First-principles data

| Crystal | Symmetry | Method | Computed energy band gap [eV] |
|---|---|---|---|
| NaGd(SeO₄)₂ | No. 2 | DFT-HSE06 | 5.74 |